r2SCAN+rVV10 predicts that orthorhombic TlNb4Hf4Si8Sb4Te4 (space group Cmmm) has a net magnetic moment μ of 0.00 Bohr magnetons per atom.
r2SCAN meta-GGA gives rhombohedral Bi2Se2S (space group R-3m) a net magnetic moment μ of 0.00 Bohr magnetons per atom.
r2SCAN meta-GGA predicts that tetragonal SnSc4CsO2Te2 (space group P4/mmm) has a net magnetic moment μ of 0.00 Bohr magnetons per atom.
r2SCAN meta-GGA predicts that monoclinic Ta4Hf2LuN8 (space group P2/m) has a net magnetic moment μ of 0.00 Bohr magnetons per atom.